Simulation summary

With rev-vdW-DF2, we obtain for Bi substituting for Al in tetragonal Pt3Al (#127) (1-in-8 replacement) (remark: doubtful: it includes the strain energy of another functional's geometry) a substitution energy of 2.98 eV.

With DFT (PBEsol), we obtain for the (100) CdZn2S3 surface (#44) (thickness t = 3.9 Å) an electron affinity of 3.53 eV.

With rVV10, we obtain for vanadium substituting for Ta (site 1 of 3) in 4Ha-TaSe2 (1-in-12 replacement) a substitution energy of 0.27 eV.

Calculations on Y2ZnAl (#38) with DFT (PBEsol) yield a density of states within about 0.4 eV of the Fermi level of 1.013 states/eV per atom.

With HSEsol, we obtain for Al6P2As3Sb (#25) a computed widest gap near the Fermi level of 1.425 eV and a computed gap between filled and empty levels of 1.425 eV.

Calculations on the (11-20) LiTaO2 surface (#194) (thickness t = 7.2 Å) with HSE06 hybrid DFT yield a computed smallest direct gap of 0.649 eV.

Calculations on CsInBiH (#156) with LAK (remark: doubtful: the gap is so narrow that the bands may be inverted) yield a mean electron effective mass of 0.03 electron masses.

Calculations on CoAg2Cu (Pmm2) with SOGGA yield a density of states within about 0.4 eV of the Fermi level of 0.918 states/eV per atom, a spin polarisation near the Fermi level of -66.30 % and a largest spin moment on one atom of 1.723 μB.

Calculations on HfCuGe2 (#129) with rev-vdW-DF2 (remark: doubtful: it includes the strain energy of another functional's geometry) yield a formation energy of -0.38 eV per atom.

Calculations on Ga5AlAs2Sb4 (#6) with r2SCAN meta-GGA yield a lattice constant a of 7.329 Å, a lattice constant b of 4.233 Å and a lattice constant c of 10.36 Å.

With DFT-LDA, we obtain for Bi substituting for Pb (site 2 of 3) in Pb3CdSnTe5 (#8) (1-in-9 replacement) (remark: doubtful: it includes the strain energy of another functional's geometry) a substitution energy of 0.68 eV.

Calculations on As substituting for Si (10-fold site) in MoSi2 (#62) (1-in-16 replacement) with HISS yield a density of states within about 0.4 eV of the Fermi level of 0.086 states/eV per atom.

With r2SCAN meta-GGA, we obtain for the (311) Fe3Ge surface (#221) (thickness t = 4.3 Å) (remark: doubtful: the cells may differ in a second way, such as a distortion that only some of them made, so their differences needn't come from the stated change) a surface energy of 1.81 J/m².

Calculations on the (110) PtGaGe surface (#216) (thickness t = 4.2 Å) with r2SCAN+SOC yield a surface energy of 1.04 J/m².

With r2SCAN+SOC, we obtain for Sc4BBr3Cl2 (#12) (remark: doubtful: it includes the strain energy of another functional's geometry) a formation energy of -1.77 eV per atom.

With HSE06 hybrid DFT, we obtain for the (11-20) Ti4C2GeSn surface (#187) (thickness t = 4.7 Å) (remark: doubtful: it includes the strain energy of another functional's geometry) a surface energy of 2.30 J/m².

Calculations on Ba2SrS3 (P-3m1) with HSE06 hybrid DFT yield a formation energy of -2.31 eV per atom.

With PBE0@PBE, we obtain for the (111) surface of vacancy-ordered double perovskite Cs2TeCl6 (Fm-3m) (12.0 Å film) a computed smallest direct gap of 4.351 eV.

Calculations on Al4In2PSb5 (Aem2) with MACE-MPA-0+D3(BJ) (machine-learned potential) yield a shear modulus (Hill average) of 23.38 GPa, a Young's modulus (Hill average) of 61.85 GPa, a highest zone-centre vibration of the computed cell of 403.5 cm⁻¹, an energy of mixing from In6PSb5 and Al6PSb5 in the Pmm2 structure of 1.650 meV/atom, a Poisson's ratio (Hill average) of 0.323 and a Vickers hardness (empirical estimate) of 3.530 GPa.

Calculations on In substituting for Si in Zr2MoSi2 (#127) (1-in-12 replacement) with r2SCAN+SOC yield a density of states within about 0.4 eV of the Fermi level of 0.372 states/eV per atom.

As measured, undoped ZnSnO3 (R3c) has a band gap of 3.4 eV. With r2SCAN meta-GGA, we obtain for Bi substituting for Zn in LiNbO3-type ZnSnO3 (R3c) (1 in 8) a computed widest gap near the Fermi level of 1.578 eV and a computed gap between filled and empty levels of 0.000 eV.

Calculations on HfFeGe (#129) with PBEsol+DMFT yield a largest lasting moment of a d shell in the paramagnet of 0.204 μB and a largest instantaneous moment of a d shell of 1.715 μB.

Calculations on the (101) Ba3In2O4S2 surface (#139) (thickness t = 4.2 Å) with r2SCAN+D3(BJ)-ATM yield a surface energy of 0.89 J/m².

Calculations on Fe3PtNi2 (#123) with DFT (PBEsol) yield a net magnetic moment of 1.61 μB per atom.

Calculations on the (001) surface of Li2SnF6 (P42/mnm) (18.4 Å film) with DFT-LDA (remark: doubtful: it includes the strain energy of another functional's geometry) yield a surface energy of 0.35 J/m².

Calculations on Sc2Se3 (#164) with rev-vdW-DF2 yield a formation energy of -1.69 eV per atom.

With r2SCAN+rVV10, we obtain for CaRuO4 (#141) a computed widest gap near the Fermi level of 1.146 eV and a computed gap between filled and empty levels of 1.146 eV.

With r2SCAN meta-GGA, we obtain for Sb substituting for Al in calcium titanate-type MgAl2O4 (1-in-12 replacement) a substitution energy of 8.55 eV.

Calculations on a neutral Au antisite on the Ca site in CaMg2Au2 (#123) (cell size N_atoms = 30) with AM05 (remark: doubtful: the cell's symmetry or starting geometry may have kept it from a lower structure) yield a density of states within about 0.4 eV of the Fermi level of 0.421 states/eV per atom.

With HSE06 hybrid DFT, we obtain for the (10-11) zeta-V4C3 surface (thickness t = 12.5 Å) (remark: doubtful: it includes the strain energy of another functional's geometry) a surface energy of 3.65 J/m².

Calculations on Br substituting for O in 2H-BaNiO3 (#194) (x_Br = 5.56%) with evGW0@r2SCAN yield a computed widest gap near the Fermi level of 1.032 eV and a computed gap between filled and empty levels of 0.965 eV.

Calculations on a neutral As-site vacancy (site 1 of 4) in GaAl7As4Sb4 (#160) (48-atom supercell, referenced to the pure elements) with r2SCAN meta-GGA yield a formation energy of 4.56 eV.